Calculated properties

GeN4SiZn2 (I-42m, #121)
functional: PBEsol
bulk elastic modulus: 200 GPa